Task: estimate the transition-state theory on RPBE with r²SCAN+rVV10's prefactor result for Co/Pt(2 ML)/Ru(0001) (single adatom, pseudomorphic film) (remark: not checked against measurements; the adatom is metastable, as it's lower once it enters or rearranges the surface; the added element's arrangement is assumed; only a scale, as the barrier is under 3 kT).
Answer: rate per path of hopping in the easiest direction (400 °C) 1.3e+11 s⁻¹

Task: estimate the HSE06 result for a substitutional vanadium impurity at the silicon site in sinoite (disilicon dinitride oxide) (global-minimum configuration found for each charge state) (remark: the supercell may bias an open shell's anisotropy; not checked against measurements).
Answer: transition level above the valence band top at a hydrostatic volume change of -1.5% (0/-1) 3.350 eV, transition level above the valence band top at a hydrostatic volume change of +1.5% (0/-1) 3.203 eV, transition level above the valence band top at -2% biaxial strain in the (001) plane (0/-1) 3.474 eV, transition level above the valence band top at +2% biaxial strain in the (001) plane (0/-1) 3.108 eV, transition level above the valence band top at -1% strain under uniaxial stress along [100] (0/-1) 3.319 eV and transition level above the valence band top at +1% strain under uniaxial stress along [100] (0/-1) 3.226 eV

Task: estimate the r²SCAN result for interstitial boron diffusion in sphalerite (zinc(II) sulfide) (path: the lowest for long-range travel, charge -1) (remark: not checked against measurements).
Answer: migration barrier 0.69 eV

Task: estimate the HSE06 ΔSCF on r²SCAN geometries result for Al on Sc's site next to a vacancy of O in cubic Sc2O3 [Ia-3] (charge +2, on the Sc site with 6 O at 2.08 to 2.16 Å, atom: O with 1 Al at 1.92 Å and 3 Sc at 2.07 to 2.27 Å, 1.9 Å from the defect) (remark: such values missed their lab check).
Answer: core-level O 1s binding-energy shift (relative to the perfect crystal) 0.77 eV

Task: estimate the PBEsol on r²SCAN+rVV10 geometries result for a substrate-free ZrO2 film with a thickness of 6 cation layers, cut parallel to the (001) plane of the polar Pca21 crystal (polar axis c, 1×2 cell, with 2 × (OH⁻ added on the positive face and H⁺ added on the negative face), doped with 1 N for O and 1 F for O per 53 Å² cell, dopants in the outermost cation layer at the polarization's positive face) (remark: the same calculation in r2SCAN+rVV10 missed its lab check; includes a lasting rearrangement of the host).
Answer: segregation energy from the film's middle (negative if favorable) -1.354 eV per N

Task: estimate the r²SCAN result for S on As's site next to a vacancy of As in zinc-blende GaAs [F-43m] (in the lowest form on its migration path) (remark: a rival form or path lies close; this method missed its lab check).
Answer: lowest principal value of the elastic dipole (positive if it expands the crystal) (charge -2, Fermi level at the valence band top) -13.2 eV, middle principal value of the elastic dipole (positive if it expands the crystal) (charge -2, Fermi level at the valence band top) -2.1 eV and highest principal value of the elastic dipole (positive if it expands the crystal) (charge -2, Fermi level at the valence band top) 0.6 eV

Q: What does HSE06-D3(BJ)//r²SCAN+rVV10 give for the reaction O-H* + O-GeMe3* → (O)2GeMe2* + CH4 (later ligand exchange; following O-H* + GeMe4 → O-GeMe3* + CH4; the grafted Ge is bonded to one O of the surface) on amorphous SiO2 with 4.1 OH per nm² (1.45 nm² cell) (remark: one patch of a glass that a learned potential made)?
A: The calculated gap of the thin slab with its surface states (before the step) is 6.65 eV, the highest occupied level of the slab (before the step, relative to vacuum) is -8.02 eV, the lowest unoccupied level of the slab (before the step, relative to vacuum) is -1.37 eV, the calculated gap of the thin slab with its surface states (at the transition state) is 5.53 eV, the calculated gap of the thin slab with its surface states (after the step, with any gaseous product gone) is 6.92 eV and the highest occupied level of the slab (after the step, with any gaseous product gone, relative to vacuum) is -8.26 eV.

Q: What does LAK on r²SCAN geometries give for an O atom (bonded to 1 In and 1 Ga; to 1 In and 2 Ga without the defect; 3.29 Å from the defect) at an O vacancy holding one H (charge +1; as H on metal; the missing O was bonded to 2 In and 1 Ga; nearest metals Ga at 1.7 Å, In at 2.2 Å, In at 2.3 Å, In at 3.6 Å and In at 3.7 Å) in amorphous oxide of In and Ga in the atomic ratio 1:1 (remark: such values missed their lab check; a learned potential made the glass)?
A: The quadrupole coupling C_Q of ¹⁷O is 5.52 MHz.

Task: estimate the ωB97X-D3(BJ) result for the transition state of the gas-phase insertion WH2Cp2 + SiF2 → WH(SiHF2)Cp2 (reaction path with 2S+1 = 1).
Answer: W-H distance (breaking bond) 2.13 Å, W-H Mayer bond order (breaking bond) 0.27, W-Si distance (forming bond) 2.74 Å, W-Si Mayer bond order (forming bond) 0.79, Si-H distance (forming bond) 1.63 Å and Si-H Mayer bond order (forming bond) 0.64

Q: What does r²SCAN+rVV10 give for ZrO2 (Pca2₁) doped with Sn at 6.25% of the cation sublattice (coherent with the (111) plane of the polar phase at 0% biaxial strain, in its own most stable orientation, one SQS supercell (Zr30Sn2O64))?
A: The volume per cation site is 33.87 Å³ and the mean in-plane stress (positive if tensile) is -0.3 GPa.

Task: estimate the r²SCAN result for vacancy-assisted iridium migration in elemental silver [Fm-3m, cubic] (replacing silver, with a silver-site vacancy as its partner) (remark: this method missed its lab check on differences between solutes).
Answer: activation energy of diffusion with equilibrium vacancies 2.29 eV and activation energy of diffusion at a fixed vacancy concentration 1.45 eV

Task: estimate the transition-state theory on r²SCAN+rVV10 result for one triplet O2 molecule in amorphous CaMgSi2O6 network (at one cell's bottleneck, in a ring of 2 Ca, 1 Mg, 3 Si and 6 O atoms, centred 1.74 Å from the nearest atom of the undisturbed glass, closest contact O to O 2.30 Å) (remark: not checked against measurements; a learned potential made the glass; bonds of the glass change; the search can miss sites where the gas takes an electron or reacts; a lower path may be missing; uncertain by an order of magnitude or more; a real film may be far more permeable).
Answer: log10 of the permeability in mol/(m s Pa) (that cell's, dilute gas, 25 °C) -63.1, log10 of the permeability in mol/(m s Pa) (that cell's, dilute gas, 200 °C) -45.6, log10 of the permeability in mol/(m s Pa) (that cell's, dilute gas, 400 °C) -36.6 and log10 of the permeability in mol/(m s Pa) (that cell's, dilute gas, 900 °C) -27.5